Calculated properties

dissociative electron ionisation of an isolated SeO2F molecule giving neutral SeO2, F⁺ and 2 outgoing electrons / B2GP-PLYP-D3(BJ)//ωB97X-D3(BJ) (remark: not checked against measurements) / thermochemical onset at 0 K: 18.97 eV
reaction tmm* → CH2C(CH)CH2* + H* on Mo(111), tmm: trimethylenemethane / harmonic transition-state theory on rev-vdW-DF2 (remark: this method missed its lab check on barriers) / decadic logarithm of the forward rate coefficient in s⁻¹ at 200 °C: 5.1 / decadic logarithm of the forward rate coefficient in s⁻¹ at 300 °C: 6.4 / decadic logarithm of the forward rate coefficient in s⁻¹ at 400 °C: 7.4 / log10 k_b (s⁻¹ per site, unit coverages) at 300 °C: 5.6
gaseous SnH2(CF3), name: dihydrido(trifluoromethyl)tin / ωB97M-V without VV10//ωB97X-D3(BJ) / molecular dipole moment: 2.55 D
wurtzite-type Al0.75Sc0.25N with gallium substituted on 16.7% of the cation sites, (0001) film at +1% biaxial strain, one quasi-random Al28Sc12Ga8N48 cell, uniform polarization reversal through the layered hexagonal structure / r²SCAN / spontaneous polarization P_s (half the switched charge along c): 113.7 μC cm⁻²
copper [Fm-3m, no. 225], He at a vacancy trap site, He next to 12 Cu, including the vacancy's formation, He taken from He gas / PBEsol on rescaled r2SCAN geometries (remark: not checked against measurements) / solution energy E_sol excluding zero-point energy: 2.79 eV / E_sol incl. r2SCAN ZPE: 2.86 eV
clean Ru(0001), surface Ru atom (bonded to 9 Ru, and to Si of the adsorbate; level with the adsorbate-free surface's top heavy atom) beside reacted SiMe2Cl2 (split into C2H6ClSi (on Ru) and Cl (on Ru)), coverage 0.99 per nm² / r2SCAN ΔSCF on r2SCAN+rVV10 geometries (remark: its lab check passed, but had no case like this; other products may be lower) / Ru 3d5/2 XPS peak position on a Fermi-referenced binding-energy scale calibrated with one measured line: 279.61 eV / E_B(Ru 3d5/2) − E_B(substrate Ru 3d5/2): -0.38 eV / initial-state contribution to the Ru 3d5/2 core-level shift relative to the substrate peak: -0.43 eV / Ru 3d5/2 XPS shift due to final-state effects, measured from the substrate's own peak: 0.05 eV
α-cristobalite SiO2(101) with 4.9 single silanols per nm², reaction O-InMe2* + H2O → O-InMe(OH)* + CH4 (co-reactant's ligand exchange; following O-H* + InMe3 → O-InMe2* + CH4; the grafted In is bonded to one O and one OH of the surface), 1.63 nm² cell / r2SCAN+rVV10 / transition-state interatomic distance of the In–O bond made in the reaction: 2.30 Å / transition-state interatomic distance of the H–O bond made in the reaction: 1.59 Å / transition-state interatomic distance of the H–C bond made in the reaction: 1.34 Å / R(O-H) in the transition-state geometry, shorter of the two bonds broken: 1.00 Å / TS bond length of the longer of the two O–H bonds that are cleaved: 1.31 Å / TS bond length of the In–C bond that is cleaved: 2.36 Å
amorphous In-Zn oxide (In:Zn = 1:5), hydroxyl's O at interstitial H (charge -1; with two electrons trapped on metals) / r²SCAN (remark: such values missed their lab check; a learned potential made the glass; most sites may ionize in a larger cell; some sites include a lasting rearrangement of the glass; most sites are probably less stable than at charge +1) / mean absolute nuclear quadrupole coupling constant C_Q of oxygen-17 across 8 sites: 5.17 MHz / smallest magnitude of C_Q = e²qQ/h for ¹⁷O among 8 sites: 3.17 MHz / unsigned ¹⁷O QCC (C_Q), max. over 8 sites: 6.98 MHz / 1σ spread in the magnitude of C_Q(¹⁷O) across 8 sites: 1.42 MHz / mean abs(C_Q) of ¹⁷O bonded to 1 In and 2 Zn (3 sites): 5.09 MHz / size of the quadrupole coupling C_Q of ¹⁷O (mean over the 3 sites where it's bonded to 3 Zn): 4.42 MHz
amorphous phase of InGaZnO4, reaction Ga-O + HF → Ga-F + H-O of one molecule with one Ga-O bond, at one 1.9 Å bond picked as typical, with the attacked Ga bonded to 5 O, and the leaving O to 1 Ga and 3 In at angles of 95°, 97° and 134° to the bond / r2SCAN on r2SCAN+rVV10 geometries (remark: the same calculation in r2SCAN+rVV10 missed its lab check on reaction energies; a learned potential made the glass; other bonds change too; the search is unsure in glasses with a metal; the molecule falls apart with no barrier; the attacked bond doesn't fully break) / product-state energy with the free molecule plus empty glass as the zero of energy (negative = more stable): 0.08 eV
amorphous InGaZnO_x (In/Ga/Zn molar ratio 5/1/3), Zn atom (bonded to 5 O; 3.77 Å from the defect) at an O vacancy holding one H (charge +1; as H on metal; the missing O was bonded to 3 In and 1 Zn; nearest metals Zn at 1.6 Å, In at 2.1 Å, In at 2.6 Å, Zn at 3.0 Å and In at 3.0 Å) / r²SCAN (remark: not checked against measurements; a learned potential made the glass; without the cell's charged background, about 0.2 eV higher per unit of positive charge; with the core hole its sign may differ) / initial-state zinc 1s core-electron binding energy minus its mean value in the film without defects: -0.44 eV / ΔE_B(Zn 1s, initial state) with respect to the same site in the defect-free cell: -0.13 eV
hydroxylated α-Al2O3(0001) (15.3 bridging OH/nm²), surface O atom (bonded to Al, and to Si of the adsorbate; accepting an H bond from O; 0.3 Å above the adsorbate-free surface's top heavy atom) beside the adsorbed product of the step O-H* + SiCl4 → O-SiCl3* + HCl, coverage 0.73 per nm² / PBEsol ΔSCF on r2SCAN+rVV10 geometries (remark: its lab check passed, but had no case like this; the product may have lower forms) / O 1s XPS binding energy referred to the vacuum level of the surface before adsorption and calibrated to a single measured peak: 535.58 eV / E_B(O 1s) − E_B(substrate O 1s): 1.24 eV
the sublimation Al6(C3H7N)6H6(s) → Al6(C3H7N)6H6(g) (C3H7N has SMILES CC(C)[N-2]), molecular crystal, space group P-1, 4 formula units per primitive cell / rev-vdW-DF2 (remark: this method missed its lab check on differences between like compounds; this functional's sublimation energies depend on the pseudopotentials) / static-lattice sublimation energy: 150.0 kJ mol⁻¹ / sublimation enthalpy at 298 K from the static energy with a −2RT correction: 145.0 kJ mol⁻¹ / intermolecular cohesive energy (molecules fixed in their crystal conformation): 154.4 kJ mol⁻¹ / intramolecular energy change on going from the crystal conformation to the relaxed gas-phase conformation: -4.4 kJ mol⁻¹
the gas-phase dissociation ZrCl3(OEt) → ZrCl3 + OEt / r2SCAN-D4//ωB97X-D3(BJ) (remark: not checked against measurements; a structure keeps a stray imaginary mode) / BDE at 0 K: 4.83 eV
H-covered Si(001)-2×1, band of the Si-H stretch of SiH bonded to B and two Si (one mode per cell) at the reacting site after the step BH3(g) + H* → BH2* + H2(g) (at a surface Si atom), 2.4 nm² cell / PBEsol (remark: not checked against measurements; the product may have lower forms; rough, from few k-points) / infrared band strength per cell, summed over the two in-plane axes: 83 km/mol
gas-phase dissociative electron attachment e⁻ + CF3COMe → CF3 + CH3CO⁻, parent molecule: 1,1,1-trifluoroacetone / r2SCAN-D4//ωB97X-D3(BJ) (remark: not checked against measurements) / thermochemical onset at 0 K: 3.05 eV
the gas-phase reaction MgCp2(SMe2) → MgCp2 + Me2S / PBE0-D3(BJ) / Mg-L bond length in the reactant (L = leaving ligand, bound through S): 2.751 Å / total Wiberg-Mayer bond order to the leaving ligand: 0.15 / compliance-based force constant of the bond that breaks: 17 N/m / QTAIM charge of the leaving ligand in the reactant: 0.00 e / bond snapping energy (electronic, unrelaxed fragments): 54 kJ mol⁻¹